Calculated properties

formula  space group  method  remark  energy of mixing from Rb2MgClBr3 and Rb2MgIBr3 in the Immm structure [meV/atom]
ordered Rb2MgI0.5Cl0.5Br3  C2/m  LC-ωPBE  doubtful: it includes the strain energy of another functional's geometry  0.423